Within r2SCAN+rVV10 with HSE06 band edges, interstitial Pt in In3AlAs4 in P-43m (an ordered alloy) (remark: a lower state may be missing) is found to have a highest stable charge of 1 e and a lowest stable charge of 0.00 e. An O atom (bonded to 3 Ga; 2.90 Å from the defect) at an O vacancy (charge +2; the missing O was bonded to 3 Ga; nearest metals Ga at 2.1 Å, Ga at 2.1 Å, Ga at 2.2 Å, Ga at 3.1 Å and Ga at 3.1 Å) in amorphous-phase Ga$_2$O$_3$ was studied in DFT (r2SCAN) (remark: such values missed their lab check; a learned potential made the glass), where its quadrupole coupling C_Q of ¹⁷O equals 6.96 MHz and its field-gradient asymmetry η equals 0.34. Within RPBE on r2SCAN geometries, dissolved Ge in niobium nitride in P-6m2 (rich limits set by the pure elements or spontaneous vacancies, ignoring other compounds) (remark: the same calculation in r2SCAN missed its lab check) is found to have an equilibrium activation energy of diffusion by Nb vacancies, from its most stable site (Nb-rich) of 5.55 eV and an equilibrium activation energy of diffusion by Nb vacancies, from its most stable site (N-rich) of 3.17 eV. The etch step H2O2(g) → H2O (near the surface, with no covalent bond to it) + O (on a further C and a further H), with the surface's C-H parted (the first reaction of H2O2 near the C-C dimer bond of (*C)2(*CH)CH) on diamond(100)-(2×1) with H on both atoms of every dimer, one each (1.01 nm² cell) was studied in HSE06-D3(BJ)//r2SCAN+rVV10 (remark: r2SCAN+rVV10 missed its lab check on barriers; another bond may react more easily), where its activation barrier (from the adsorbed state) equals 1.65 eV, its transition-state energy (relative to the separated reactants) equals 1.49 eV, its reverse barrier equals 4.62 eV and its overall barrier (largest rise from any state to a later one) equals 1.65 eV. Within ωB97M-V/C-PCM//B3LYP-D4, the aqueous cleavage of the Si-Si bond of SiH$_2$(NH$_2$)-SiH$_3$ (a cluster model of silicon-rich nitride) by OH⁻ (3 further explicit waters, etchant at 1 mol/L, associative path) (remark: this method missed its lab check) is found to have a Gibbs energy of the product complex relative to the separated reactants (25 °C) of -96.4 kJ/mol. Within DFT (r2SCAN), Se replacing P ($\mathrm{Se_{P}}$) in gallium phosphide (in its lowest form at each charge) (remark: not checked against measurements) is found to have an isotropic principal value of the elastic dipole (positive if it expands the crystal) (charge +1, Fermi level at the valence band top) of 4.3 eV. Within r2SCAN+rVV10//rev-vdW-DF2, the reaction RuCp2* → Ru(cyclo[CCHCHCHCH])(Cp)* + H* on Ru(10-15) precovered with 8.9 CO per nm² (1.69 nm² cell) (remark: the same calculation in rev-vdW-DF2 missed its lab check on clean surfaces' barriers; any barrier to entering the layer is left out) is found to have an energy of the transition state relative to the gas-phase reactant of -1.28 eV. Within HISS, In interstitial near the amorphous Al$_2$O$_3$/amorphous InGaZn$_4$O$_7$ interface (1.6 Å into the amorphous InGaZn4O7 from interface 2, bonded to 5 O at charge +3, bonded to 4 O + 1 Zn at charge +1) (remark: one site in one model; a metastable level in HSE06; the glass itself may hold the carrier; includes a wider rearrangement of the stack; the defect moves or rebonds away from this site; not converged with the cell's size; the same calculation in HSE06 missed its lab check) is found to have a transition level above valence band of amorphous InGaZn4O7 (+2/+1) of 2.80 eV. Within HSE06-D3(BJ)//r2SCAN+rVV10 with a ωB97M-V cluster correction, the reaction O-H* + BCl3 + pyridine → O-BCl2* + pyridine·HCl (first ligand exchange) on α-cristobalite SiO2(101) with 4.9 single silanols per nm² (1.63 nm² cell) (remark: not checked against measurements) is found to have a co-adsorption energy of both molecules before reaction (negative if bound) of -2.36 eV, a reaction energy (from the separated reactants to the separated products) of -1.09 eV, a reaction energy (from the separated reactants to the adsorbed products, before desorption) of -2.62 eV and a desorption energy of the gaseous product of 1.53 eV. Within DFT (r2SCAN), Ag replacing Ga ($\mathrm{Ag_{Ga}}$) in gallium arsenide (net spin 1 μB at charge -1 and 0 μB at charge -2) (remark: from an extrapolated curve; such barriers missed their lab check, and real ones can be far lower) is found to have a classical capture barrier from the configuration-coordinate curves (hole capture at charge -2) of 0.82 eV. Within r2SCAN+rVV10, wurtzite GaN with Be on 4.17% of the cation sites and Ge on 4.17% of the cation sites (stress-free, one quasi-random Ga44Be2Ge2N48 cell) is found to have an effective coordination number of N of 4.0 and a mean bond length of N of 1.932 Å. Within HSE06 on r2SCAN geometries, an O atom (bonded to 3 Ga; 2.42 Å from the defect) at an O vacancy holding one H (charge +1; as H on metal; the missing O was bonded to 4 Ga; nearest metals Ga at 1.9 Å, Ga at 2.1 Å, Ga at 2.5 Å, Ga at 2.7 Å and Ga at 3.0 Å) in non-crystalline In-Ga oxide of metal composition In:Ga = 1:5 (remark: such values missed their lab check; a learned potential made the glass; the structure isn't a minimum in HSE06; includes a lasting rearrangement of the glass) is found to have a quadrupole coupling C_Q of ¹⁷O of 5.34 MHz. Within harmonic transition-state theory on rev-vdW-DF2, Ir(acac)3* → Ir(acac)2* + acac* on Si-precovered Ir(111) (7.4 Si/nm²) (1.61 nm² cell, acac: acetylacetonate) (remark: this method missed its lab check on clean surfaces' barriers; DFT didn't follow the whole path; may be too fast, as any rise to the separated fragments isn't counted) is found to have a log10 of the forward rate constant in s⁻¹ (200 °C) of -1.1, a log10 of the forward rate constant in s⁻¹ (300 °C) of 1.6, a log10 of the forward rate constant in s⁻¹ (400 °C) of 3.4 and a log10 of the reaction probability per collision from the gas (300 °C) of -0.6. the third intermediate in the aqueous cleavage of the Si-N bond of Si(OH)2-NH in the ring Si(OH)2NH(SiH2NH) (a cluster model of silicon nitride) by water (helped by H3PO4) (3 further explicit waters, etchant at 1 mol/L, associative path; at this point: adduct) was studied in ωB97M-V/SMD//B3LYP-D4, where its Si-N Wiberg bond order (bond to the leaving group) equals 0.32, its intrinsic atomic orbital charge on the central Si equals 1.85 e and its intrinsic atomic orbital charge on the leaving N equals -0.97 e. O interstitial near the amorphous Al$_2$O$_3$/amorphous InGa$_3$Zn$_2$O$_8$ interface (4.4 Å into the amorphous InGa3Zn2O8 from interface 1, bonded to 1 In + 2 O at charge +2, bonded to 1 Ga + 1 In + 1 Zn at charge -2) was studied in hybrid DFT (HSE06) (remark: one site in one model; its depth differs with its charge; this method missed its lab check), where its isotropic O-17 hyperfine coupling of the atom with the most spin (charge state +1) equals -51.3 MHz. Within rev-vdW-DF2, TaF$_5$* → TaF$_4$* + F* on Cl-precovered, Si-terminated TaSi$_2$(10-12) (7.9 Cl/nm²) (1.53 nm² cell) (remark: this method missed its lab check on clean surfaces' barriers; the surface itself rearranges; counts from the reactant's rearranged layer; the top may be too high, as its layer is in a higher form than the reactant's; may include a further rebuilding of the surface; it binds differently on the clean surface) is found to have an energy of the transition state less that on the clean surface, both relative to the gas of 1.67 eV. As replacing Se ($\mathrm{As_{Se}}$) in ordered Mg$_{0.5}$Zn$_{0.5}$Se in P-4m2 (an ordered alloy) was studied in hybrid DFT (HSE06), where its distance from the As atom to its nearest neighbour, Zn (charge 0) equals 2.42 Å and its displacement of the As atom from the lattice site (charge 0) equals 0.14 Å. an individual F atom on the (0001) surface of Os was studied in RPBE (remark: not checked against measurements), where its adsorption energy from the free atom (negative if bound) equals -3.680 eV. Within ωB97M-V/SMD//B3LYP-D4, HF$_2$⁻ attack on a SiF$_3$-OSi(OH)$_3$ cluster representing SiO$_2$ with Si–O bond rupture in aqueous medium (4 further explicit waters, etchant at 1 mol/L, associative path) (remark: this method missed its lab check) is found to have a gas-phase electronic part of the Gibbs energy barrier at 25 °C of 93.3 kJ/mol, a continuum solvation part of the Gibbs energy barrier at 25 °C of -75.1 kJ/mol, a zero-point part of the Gibbs energy barrier at 25 °C of -0.3 kJ/mol, a thermal enthalpy part of the Gibbs energy barrier at 25 °C of -2.6 kJ/mol and an entropic (-TΔS) part of the Gibbs energy barrier at 25 °C of 6.2 kJ/mol. The etch step PF3(g) → F (on 3 Y) + PF2 (on 1 O and 1 Y) (PF3 breaking its P-F bond) on pristine bixbyite Y$_2$O$_3$(111) (1.94 nm² cell) was studied in HSE06-D3(BJ)//r2SCAN+rVV10 (remark: not checked against measurements; the adsorbed state is a chemically bound adduct; the path starts from an adduct), where its adsorption energy before reaction (negative if bound) equals -1.20 eV. Within HSE06-D3(BJ)//r2SCAN+rVV10, the reaction AsH2* → AsH* + H* (decomposition of an adsorbed fragment; the group's H moves to a surface Sb atom that is three or more bonds from its site, and its As atom bonds to a surface Ga atom that is two bonds from its site) at two bonded surface atoms (Ga-AsH2 and Sb-H) on otherwise bare GaSb(110) (1.58 nm² cell) (remark: not checked against measurements; the surface rearranged as it relaxed) is found to have a reaction energy of 1.39 eV and a reaction energy (to the product, at the best site found) of 0.39 eV. Within DFT (r2SCAN), Y on Hf's site next to a vacancy of O in HfSiO4 in I41/amd (charge -1) is found to have a Bader charge of O (one atom 2.2 Å from the defect's centre) of -1.51 e, a Bader charge of Si (one atom 2.3 Å from the defect's centre) of 1.84 e, a Bader charge of O (mean over 2 atoms 2.4 Å from the defect's centre) of -1.51 e, a Bader charge of O (mean over 2 atoms 2.5 Å from the defect's centre) of -1.51 e, a Bader charge of Hf (one atom 2.9 Å from the defect's centre) of 2.64 e and a Bader charge of Si (one atom 3.0 Å from the defect's centre) of 3.19 e. Within ωB97M-V//ωB97X-D3(BJ), the gas-phase dissociation CrO2(OH)(OtBu)⁺ → CrO2(OtBu) + OH⁺ (remark: not checked against measurements; the double hybrid and the other functionals disagree; the ion is at best metastable) is found to have a dissociation energy at 0 K of 6.47 eV. An In atom (with a share of the trapped electrons; neighbours O at 2.11, 2.17, 2.40 and 2.42 Å; nearest metal Zn at 2.57 Å; 2.39 Å from the defect) at an O vacancy holding one H (charge -1; as H on metal; the missing O was bonded to 2 In and 2 Zn; nearest metals Zn at 1.7 Å, Zn at 1.9 Å, In at 2.4 Å, Zn at 2.5 Å and Ga at 3.2 Å) in amorphous In-Ga-Zn-O (In:Ga:Zn = 3:1:1) was studied in LAK on r2SCAN geometries (remark: such values missed their lab check, which had only other elements; a learned potential made the glass; it may ionize in a larger cell; metals trap two of the electrons, and in HSE06 such forms are almost never as stable as charge +1; includes a lasting rearrangement of the glass; the sign means little, as η is near 1), where its quadrupole coupling C_Q of ¹¹⁵In equals -354 MHz and its field-gradient asymmetry η equals 0.98.